When K2Mg[B6O7(OH)6]2·4H2O in #2 is calculated with r²SCAN, the elastic stiffness constant C44 is 14.4 GPa, the elastic stiffness constant C55 is 17.8 GPa, the elastic stiffness constant C66 is 19.0 GPa, the elastic stiffness constant C14 is -0.6 GPa, the elastic stiffness constant C15 is -7.3 GPa and the elastic stiffness constant C16 is 7.4 GPa.

We ran r²SCAN on Pd8Ir in #139 and found that its elastic stiffness constant C11 is 301 GPa, its elastic stiffness constant C12 is 120 GPa, its elastic stiffness constant C13 is 168 GPa, its elastic stiffness constant C33 is 250 GPa, its elastic stiffness constant C44 is 96.0 GPa and its elastic stiffness constant C66 is 43.4 GPa.

We ran r2SCAN+rVV10 on PtTe5 in P2/m and found that its elastic stiffness constant C44 is 30.5 GPa, its elastic stiffness constant C55 is 26.2 GPa, its elastic stiffness constant C66 is 38.8 GPa, its elastic stiffness constant C15 is -7.1 GPa, its elastic stiffness constant C25 is -22.9 GPa and its elastic stiffness constant C35 is -4.1 GPa.

We ran r²SCAN on Nb3S4 in #12 and found that its elastic stiffness constant C11 is 176 GPa, its elastic stiffness constant C12 is 62.4 GPa, its elastic stiffness constant C13 is 75.3 GPa, its elastic stiffness constant C22 is 205 GPa, its elastic stiffness constant C23 is 63.2 GPa and its elastic stiffness constant C33 is 217 GPa.

We ran r²SCAN on Zn3NiY3 in #44 and found that its elastic stiffness constant C44 is 23.4 GPa, its elastic stiffness constant C55 is 11.0 GPa and its elastic stiffness constant C66 is 42.5 GPa.

When AlIn2 in #15 is calculated with r²SCAN, the elastic stiffness constant C11 is 60.8 GPa, the elastic stiffness constant C12 is 43.0 GPa, the elastic stiffness constant C13 is 47.8 GPa, the elastic stiffness constant C22 is 64.0 GPa, the elastic stiffness constant C23 is 42.3 GPa and the elastic stiffness constant C33 is 60.4 GPa.

We ran r2SCAN+rVV10 on AuSr8P5 in #82 and found that its elastic stiffness constant C16 is -3.8 GPa.

We ran r2SCAN+U on CoBiSeO6 in #163 and found that its elastic stiffness constant C11 is 322 GPa, its elastic stiffness constant C12 is 134 GPa, its elastic stiffness constant C13 is 108 GPa, its elastic stiffness constant C33 is 227 GPa, its elastic stiffness constant C44 is 83.5 GPa and its elastic stiffness constant C15 is 29.2 GPa.